DFT results

Q: What does r2SCAN+rVV10 give for the band of the umbrella of CH3 bonded to Si (one mode per cell) at the reacting site before the step F* + SiMe3* → SiMe3F (earlier: SiMe3F dissociates at its bond to F) on bare (110)-oriented Mo (slab model with a cell area of 1.1 nm²) (remark: not checked against measurements)?
A: The infrared band strength per cell for out-of-plane polarisation is 2.1 km/mol.

Task: estimate the GGA-PBEsol result for Nb diffusion along the coincidence interface of Cu(111) with β-Si3N4(0001) (matched at 9:1 surface cells, rotated by 0°, Si3N4 strained by -0.3% and -0.3%) (remark: the same calculation in r2SCAN missed its lab check; an idealized interface).
Answer: solute segregation energy from the preferred site in bulk copper (negative for binding) -0.68 eV

Q: What does HISS give for an arsenic vacancy with O added, close to the interface between Al₂O₃ and As-terminated In₀.₅Ga₀.₅As(001) (1.1 Å into the In₀.₅Ga₀.₅As from its upper (001) interface with Al₂O₃, arsenic-terminated (interface 1)) (remark: one site in one model; includes a wider rearrangement of the stack; not checked against measurements)?
A: The ΔE_rxn for passivation at E_F = (E_C + E_V)/2 of In₀.₅Ga₀.₅As (molecular O₂ reservoir, negative = exothermic) is -3.71 eV and the passivation reaction energy (negative if exothermic) from H2O, releasing H2 (Fermi level at mid-gap of In0.5Ga0.5As) is -0.95 eV.

Task: estimate the HSE result for a defect pair of a selenium vacancy and a nitrogen substitutional on selenium (VSe–NSe) in 2H-WSe₂ [P6₃/mmc] (2H polytype, at the measured lattice, charge -1, C1 symmetry, local vibrational mode: the highest of 4) (remark: the ground state's spin is unsure).
Answer: harmonic wavenumber 613 cm^-1

Task: estimate the r2SCAN+rVV10 result for the band of the O-H stretch of hydrogen-bonded OH bonded to Ru and Si (one mode per cell) at the reacting site after the step O-Ru(C5H5)(CO)2* + H2O → O-Ru(OH)(CO)2* + CpH (earlier: RuCpEt(CO)2 binds at O-H and loses Et as C2H6) on OH-terminated α-cristobalite SiO₂(101) with 4.9 single Si-OH groups per nm² (slab model with a cell area of 1.6 nm²) (remark: the product may have lower forms).
Answer: d_avg of the bonds involved in the stretching mode 0.974 Å, interatomic force constant along the bond axis, from the Cartesian Hessian 43.9 eV/Å² and H···O hydrogen-bond length 2.04 Å

Q: What does LDA give for an antiparallel CdI₂-type ZnCl₂ bilayer sliding from AbC AcB to AbC BaC stacking (anion positions in capital letters, lowest atomic plane first) (remark: not checked against measurements)?
A: The 2D elastic coefficient C11 for an individual layer is 50.1 N/m and the 2D elastic coefficient C12 for an individual layer is 17.7 N/m.

Q: What does HSE give for a missing oxygen atom with 2 added fluorine atoms near the Si(001)/Si₄O₅N₂ interface (0.6 Å into the a-Si₄O₅N₂ from interface 1) (remark: one site in one model; shallow levels aren't counted; its depth differs with its charge)?
A: The q for all E_F within the Si band gap is 0.00 e.

Task: estimate the ωB97M-V/SMD//B3LYP-D4 result for the third transition state in the aqueous cleavage of the Si-O bond of Si(OSiH3)(OH)F-OSiH3 (a cluster model of SiO2) by two HF (3 further explicit waters, etchant at 1 mol/L, its parts already together, associative path; at this point: Si-O breaks).
Answer: Wiberg bond order between the central Si and the leaving O 0.21, IAO partial charge of the central Si 2.00 e and IAO atomic charge on the departing O atom -0.87 e